DFT results

(001) SbSc5Te4 surface (I4/m), film thickness 8.7 Å; DFT-LDA (remark: doubtful: it includes the strain energy of another functional's geometry); surface energy σ 0.58 J/m^2